According to LDA, hexagonal GaInS6Sc2 (P-6m2) has an E_f of -1.2 eV/atom.

At the SevenNet-0 (machine-learned potential) level, monoclinic AlGa6N8Y (C2/m) shows an E_f of -0.4 eV/atom.

At the PBEsol level, rhombohedral ordered PbSe0.75Te0.25 (R-3m) shows an E_f of -0.5 eV/atom.

At the PET-OMat-S (machine-learned potential) level, Ir2P (Fm-3m) shows an E_f of -0.4 eV/atom.

According to BLYP, B-vanadium pentoxide has an E_f of -2.5 eV/atom. When V2O5 (orthorhombic, Pmmn) is measured, the formation enthalpy is -1551 kJ/mol (298 K).

According to r2SCAN, orthorhombic Co2NbRu2Ta (Imm2) has an E_f of -0.1 eV/atom.

According to PBEsol, Al3PAs2 (P3m1) has an E_f of -0.5 eV/atom.

According to r2SCAN+D3(BJ), monoclinic H4MgO4Zn (P2/m) (remark: doubtful: it includes the strain energy of another functional's geometry) has an E_f of -1.6 eV/atom.

According to revTPSS, NaLaTi2O6 (Fm-3m) (remark: doubtful: it includes the strain energy of another functional's geometry) has an E_f of -3.0 eV/atom.

At the MACE-MPA-0 (machine-learned potential) level, hexagonal CCr2Mo2N3 (P-6m2) (ordered P-6m2 structure with 15% unlike-atom pairs) shows an E_f of -0.3 eV/atom.

According to r2SCAN+SOC, Tl6GaSb (P-6m2) (remark: doubtful: it includes the strain energy of another functional's geometry) has an E_f of 0.1 eV/atom.

At the PET-OMAD-S (machine-learned potential) level, orthorhombic ordered SnS0.5Se0.5 (Amm2) (remark: doubtful: it includes the strain energy of another functional's geometry) shows an E_f of -0.4 eV/atom.

According to LDA, rock-salt LaN (Fm-3m) has an E_f of -1.6 eV/atom. Experiment gives it a formation enthalpy of -299.4 kJ/mol, or -1.552 eV/atom (298 K).

At the PBEsol level, CoCu2Al3 (P4/mmm) shows an E_f of -0.4 eV/atom.

According to PBE, monoclinic O7Sc2SiTi (Cm) has an E_f of -3.2 eV/atom.

According to PBE+D3(BJ), rhombohedral AlGaSe2Te (R3m) has an E_f of -0.5 eV/atom.

At the r2SCAN+SOC level, orthorhombic AsClCuLi (Pmmn) (remark: doubtful: it includes the strain energy of another functional's geometry) shows an E_f of -0.8 eV/atom.

According to SevenNet-0+D3(BJ) (machine-learned potential), triclinic As5Bi3O12 (P1) has an E_f of -1.3 eV/atom.

At the r2SCAN level, trigonal ordered Na1.5Li1.5Sb (P3m1) (remark: doubtful: it includes the strain energy of another functional's geometry) shows an E_f of -0.6 eV/atom.

At the LAK level, orthorhombic CMoN2Ta2 (Amm2) (remark: doubtful: it includes the strain energy of another functional's geometry) shows an E_f of -0.8 eV/atom.

According to PBE, tetragonal GeO8SiZn4 (I-4) has an E_f of -1.8 eV/atom.

At the PBE level, tetragonal Al2O6SrZr (P4/mmm) shows an E_f of -2.9 eV/atom.

At the RPBE level, rhombohedral PbS3Sn4Te2 (R3m) (remark: doubtful: it includes the strain energy of another functional's geometry) shows an E_f of -0.3 eV/atom.

At the WC level, tetragonal Al2BiLaO6 (P4/nbm) (remark: doubtful: it includes the strain energy of another functional's geometry) shows an E_f of -2.8 eV/atom.